Task: estimate the transition-state theory on optB88-vdW//r2SCAN+rVV10 (no better than guessing on published processes) result for the initial uptake of bis(ethylcyclopentadienyl)ruthenium with no inhibitor on bare cubic TaN(100), distorted versus methylated amorphous SiO2 (a model of SiOCH), with 2.8 Si-CH3 and 1.4 OH per nm² (precursor gas at 10 Pa) (remark: r2SCAN+rVV10 missed its lab check on sticking probabilities; first steps on ideal surfaces, not a film's selectivity; one patch of a glass that a learned potential made; the slab may have a lower form; this approach missed its lab check on selectivity; uptake on SiOCH may be too high; uptake on TaN(100) may be too high).
Answer: decades of uptake selectivity, TaN(100) over SiOCH, at 250 °C 11.5 and decades of uptake selectivity, TaN(100) over SiOCH, at 350 °C 8.9